compound  system  functional  remark  log10 of the surface reaction rate constant relative to the adsorbed state, k in s⁻¹, T = 250 °C
amorphous HfO$_2$ with 6.7 OH per 100 Å² of surface  reaction Ge2H6 → GeH3* + GeH3*, at a gas pressure of 10 Pa, in a 1.19 nm² simulation cell  transition-state theory on rev-vdW-DF2//r2SCAN+rVV10  this method missed its lab check on sticking probabilities; a lower path may exist; one patch of a glass that a learned potential made; with estimated vibrations  1.5